Calculated properties

compound  case  method  remark  result
solution-phase oxidation by HO$_2$⁻ of the Si–Si linkage in Si(SiH$_3$)$_2$(OH)–SiH$_3$ (a cluster mimicking silicon, with water as solvent)  2 further explicit waters, etchant at 1 mol/L, multistep oxidation  DLPNO-CCSD(T)/CBS//B3LYP-D4 plus ωB97M-V/SMD solvation  this method missed its lab check  maximum Gibbs energy rise from the reactants or any minimum to a later transition state at 25 °C 27.9 kJ mol⁻¹; log10 of the reaction rate per bond in 1/s from the Eyring equation at 25 °C with 1 M etchant 7.9
reaction Al(CH3CH(CH2)CH3)(N(CH3)2)* → Al(N(CH3)2)* + CH3CH(CH2)CH3* on Al-terminated Al3Ta(110)  -  r²SCAN+rVV10//rev-vdW-DF2  the same calculation in rev-vdW-DF2 missed its lab check  intrinsic activation energy of the surface step, from the adsorbed reactant 1.14 eV
amorphous Al2O3 with 7.2 OH per nm²  HfCl4 adsorbed on a full inhibitor layer of acetic acid (bound by AcOH + OH* → C2H3O2* + H2O; 5.4 per nm²), less one molecule per cell,, 1.11 nm² cell  ωB97M-V//r²SCAN+rVV10  not checked against measurements; includes a rearrangement of the surface; one patch of a glass that a learned potential made; the reference layer relaxed to a lower form; the slab has a lower form  E$_{ads}$ of the molecule (negative = bound) -1.91 eV
Al(N,N'-dimethylacetamidinate)I2 fragment on Al/Co-terminated CoAl(110)  Me-amd: N,N'-dimethylacetamidinate  optB88-vdW//rev-vdW-DF2  the same calculation in rev-vdW-DF2 missed its lab check on binding energies; an adsorbate has partly split  adsorption Gibbs free energy ΔG$_{ads}$(T, p) at T = 200 °C and p = 10 Pa, harmonic approximation -1.91 eV; adsorption Gibbs free energy ΔG$_{ads}$(T, p) at T = 300 °C and p = 10 Pa, harmonic approximation -1.61 eV; adsorption Gibbs free energy ΔG$_{ads}$(T, p) at T = 400 °C and p = 10 Pa, harmonic approximation -1.32 eV